Q: What does r2SCAN molecular dynamics give for a lattice Si atom given an initial recoil energy in Si (Fd-3m) (E<sub>PKA</sub> = 14.3 eV, one run, T = 0 K, 144 atoms, CN = 4 (Si), initial velocity along [0.83 -0.98 -1], 5° off the PKA→bonded neighbor vector, impact parameter b = 0.2 Å to Si 2.4 Å ahead)?
A: The primary knock-on atom (PKA) kinetic energy E<sub>k</sub> at a simulation time of 3.43 fs is 13.22 eV, the primary knock-on atom (PKA) kinetic energy E<sub>k</sub> at a simulation time of 5.84 fs is 10.64 eV, the primary knock-on atom (PKA) kinetic energy E<sub>k</sub> at a simulation time of 8.62 fs is 5.87 eV, the primary knock-on atom (PKA) kinetic energy E<sub>k</sub> at a simulation time of 12.44 fs is 0.91 eV, the primary knock-on atom (PKA) kinetic energy E<sub>k</sub> at a simulation time of 17.21 fs is 0.27 eV and the primary knock-on atom (PKA) kinetic energy E<sub>k</sub> at a simulation time of 25.48 fs is 0.75 eV.

Task: estimate the r2SCAN molecular dynamics result for a lattice N atom given an initial recoil energy in AlN (P6<sub>3</sub>mc) (wurtzite, PKA bonded to 4 Al, 192-atom supercell at 0 K, launched away from a bonded neighbor about 3° off that bond axis, 68° from the direction to a bonded neighbor, 106° from the c axis, impact parameter 1.4 Å with the N atom 4.1 Å ahead, single trajectory at a PKA energy of 22.6 eV).
Answer: primary knock-on atom (PKA) kinetic energy E<sub>k</sub> at a simulation time of 26.63 fs 5.11 eV, primary knock-on atom (PKA) kinetic energy E<sub>k</sub> at a simulation time of 38.9 fs 3.34 eV, primary knock-on atom (PKA) kinetic energy E<sub>k</sub> at a simulation time of 58.54 fs 1.02 eV, primary knock-on atom (PKA) kinetic energy E<sub>k</sub> at a simulation time of 89.65 fs 0.15 eV, primary knock-on atom (PKA) kinetic energy E<sub>k</sub> at a simulation time of 129.98 fs 0.20 eV and primary knock-on atom (PKA) kinetic energy E<sub>k</sub> at a simulation time of 195.15 fs 0.08 eV

Q: What does r2SCAN molecular dynamics give for a lattice Ge atom given an initial recoil energy in SiGe (F-43m) (E<sub>PKA</sub> = 20.6 eV, one run, T = 0 K, 144 atoms, CN = 4 (Si), initial velocity along [1 0.08 0.09], 55° off the PKA→bonded neighbor vector, impact parameter b = 1.4 Å to Si 4.4 Å ahead)?
A: The primary knock-on atom (PKA) kinetic energy E<sub>k</sub> at a simulation time of 59.36 fs is 5.26 eV, the primary knock-on atom (PKA) kinetic energy E<sub>k</sub> at a simulation time of 88.63 fs is 0.10 eV, the primary knock-on atom (PKA) kinetic energy E<sub>k</sub> at a simulation time of 132.4 fs is 0.09 eV, the primary knock-on atom (PKA) kinetic energy E<sub>k</sub> at a simulation time of 196.99 fs is 0.29 eV, the primary knock-on atom (PKA) kinetic energy E<sub>k</sub> at a simulation time of 297.48 fs is 0.22 eV and the primary knock-on atom (PKA) kinetic energy E<sub>k</sub> at a simulation time of 446.68 fs is 0.13 eV.